Compound	System	Method	Remark	Vertical trap level above EV of GaN, charge state +1 → 0 [eV]	E_rel (q: +1 → 0, after the vertical transition) [eV]	Vertical trap level above EV of GaN, charge state 0 → +1 [eV]	E_rel (q: 0 → +1, after the vertical transition) [eV]	ΔQ = (Σ mi ΔR_i²)^½ between charge states +1 and 0 [amu^½ Å]
an N vacancy near the interface of pseudomorphic Al0.25Ga0.75N on GaN(0001)	1.0 Å into the Al0.25Ga0.75N from interface 1, the Ga face, (0001), of GaN against Al0.25Ga0.75N, at a site bonded to 4 Ga	hybrid DFT (HSE06)	one site in one model; this method missed its lab check	3.76	0.62	2.31	0.83	3.2